First-principles data

Co1 Ge3 Sr1 (I4mm, no. 107) was studied in r2SCAN, where its N_4d(EF) of Sr in states/(eV·Sr atom) equals 0.19, its N_3d(EF) of Co in states/(eV·Co atom) equals 0.81, its N_4s(EF) of Ge in states/(eV·Ge atom) equals 0.042 and its N_4p(EF) of Ge in states/(eV·Ge atom) equals 0.23.
Mn2 N2 P1 Sr1 (P21, no. 4) was studied in r2SCAN, where its ρλ figure of merit along the worst transport axis equals 592 ×10⁻¹⁶ Ω m² and its degree of spin polarization of the current equals 33 %.